With r²SCAN+rVV10 on rev-vdW-DF2 geometries, we obtain for an ordered monolayer of the amine C12H27N (R-NH2 → RNH2*, R = dodecyl) on unpassivated (10-10) face of wurtzite ZnO (areal density 4.47 nm⁻², 3-molecule supercell) (remark: this kind of calculation missed its lab check; such changes were mostly too negative) a work function change upon coating (vacuum level shift, no band bending) of -2.62 eV.
Calculations on an ordered monolayer of the aminosilane C16H34F3NSi (O-H* + R-SiMe2(NMe2) → O-SiMe2R* + HNMe2, R = 12,12,12-trifluorododecyl) on 4H-SiC(0001), with one OH on each top Si atom (2.04 molecules per nm², 1 per cell) with r²SCAN+rVV10 on rev-vdW-DF2 geometries (remark: this kind of calculation missed its lab check; on the hexagonally stacked one of this polytype's two terraces; such changes were mostly too negative; the uncoated slab has two close forms, which differ in work function; the reference surface relaxed to a lower form) yield a work function change upon coating (vacuum level shift, no band bending) of 0.68 eV.
With BEEF-vdW on rev-vdW-DF2 geometries, we obtain for an ordered monolayer of the thiol C12H10S (R-SH → RS* + H*, R = biphenyl-4-yl, H* on a surface anion) on clean rutile SnO2(110) slab (areal density 2.33 nm⁻², 1-molecule supercell) (remark: this kind of calculation missed its lab check; sensitive to the slab's thickness; such changes were mostly too negative) a work function change upon coating (vacuum level shift, no band bending) of -1.46 eV.
Calculations on an ordered monolayer of the phosphonic acid C10H6F17O3P (R-PO(OH)2 → RPO3H* + H*, R = 1H,1H,2H,2H-perfluorodecyl, H* on a surface anion) on bare tetragonal SrTiO3(001), TiO2-ended (areal density 3.3 nm⁻², 1-molecule supercell) with optB88-vdW on rev-vdW-DF2 geometries (remark: this kind of calculation missed its lab check; such changes were mostly too negative) yield a work function change upon coating (vacuum level shift, no band bending) of 0.98 eV.
Calculations on an ordered monolayer of the alkyne C10H18 (R-C≡CH → RCC* + ½ H2, R = octyl) on Al(111) (clean surface) (areal density 3.63 nm⁻², 1-molecule supercell) with optB88-vdW on rev-vdW-DF2 geometries (remark: this kind of calculation missed its lab check; such changes were mostly too negative; noisy by about 0.05 eV; a thicker slab binds a little more weakly) yield a coating-induced work function change of -1.19 eV.
Calculations on an ordered monolayer of the amine C10H6F17N (R-NH2 → RNH2*, R = 1H,1H,2H,2H-perfluorodecyl) on bare (100)-oriented TiN surface (areal density 3.2 nm⁻², 2-molecule supercell) with BEEF-vdW on rev-vdW-DF2 geometries (remark: this kind of calculation missed its lab check; such changes were mostly too negative) yield a coating-induced work function change of -0.28 eV.
With rev-vdW-DF2, we obtain for an ordered monolayer of the alcohol C8H18O (R-OH → RO* + H*, R = octyl, H* on a surface anion) on bare AlN(10-10) (3.24 molecules per nm², 1 per cell) (remark: this kind of calculation missed its lab check; such changes were mostly too negative) a work function change upon coating (vacuum level shift, no band bending) of 0.08 eV.
Calculations on an ordered monolayer of the phosphonic acid C11H25O4P (R-PO(OH)2 → RPO3H* + H*, R = 11-hydroxyundecyl, H* on a surface anion) on bare (10-10)-oriented GaN surface (areal density 4.06 nm⁻², 2-molecule supercell) with optB88-vdW on rev-vdW-DF2 geometries (remark: this kind of calculation missed its lab check; such changes were mostly too negative; protons moved, so the layer isn't quite the equation's product) yield a work function change upon coating (vacuum level shift, no band bending) of 1.43 eV.
Calculations on an ordered monolayer of the alkyne C10H18 (R-C≡CH → RCC* + ½ H2, R = octyl) on bare RuAl(110) (3.19 molecules per nm², 2 per cell) with BEEF-vdW on rev-vdW-DF2 geometries (remark: this kind of calculation missed its lab check; r2SCAN+rVV10's magnetism here may be an artefact; such changes were mostly too negative) yield a coating-induced work function change of -0.96 eV.
Calculations on an ordered monolayer of the thiol C8H18S (R-SH → RS* + H*, R = octyl, H* on a surface anion) on bare monoclinic ZrO2(001) substrate (areal density 2.48 nm⁻², 2-molecule supercell) with BEEF-vdW on rev-vdW-DF2 geometries (remark: this kind of calculation missed its lab check; such changes were mostly too negative; the surface may rebuild to a lower form; includes a rearrangement of the surface) yield a work function change upon coating (vacuum level shift, no band bending) of -0.61 eV.
Calculations on an ordered monolayer of the carboxylic acid C8H8O2 (R-COOH → RCOO* + ½ H2, R = benzyl) on Rh(111) (clean surface) (areal density 4.6 nm⁻², 2-molecule supercell) with optB88-vdW on rev-vdW-DF2 geometries (remark: this kind of calculation missed its lab check; such changes were mostly too negative; noisy by about 0.05 eV) yield a coating-induced work function change of -1.44 eV.
With BEEF-vdW on rev-vdW-DF2 geometries, we obtain for an ordered monolayer of the carboxylic acid C7H6O2 (R-COOH → RCOO* + H*, R = phenyl, H* on a surface anion) on clean rutile GeO2(110) slab (areal density 2.8 nm⁻², 1-molecule supercell) (remark: this kind of calculation missed its lab check; sensitive to the slab's thickness; such changes were mostly too negative) a work function change upon coating (vacuum level shift, no band bending) of -2.99 eV.
Calculations on an ordered monolayer of the phosphonic acid C10H6F17O3P (R-PO(OH)2 → RPO3* + H2, R = 1H,1H,2H,2H-perfluorodecyl) on bare Pt(111) (3 molecules per nm², 1 per cell) with BEEF-vdW on rev-vdW-DF2 geometries (remark: this kind of calculation missed its lab check; such changes were mostly too negative) yield a coating-induced work function change of 0.79 eV.
Calculations on an ordered monolayer of the sulfonic acid C6H6O3S (R-SO3H → RSO3* + ½ H2, R = phenyl) on Ni(111) (clean surface) (areal density 3.21 nm⁻², 1-molecule supercell) with r²SCAN+rVV10 on rev-vdW-DF2 geometries (remark: this kind of calculation missed its lab check; such changes were mostly too negative) yield a coating-induced work function change of -0.62 eV.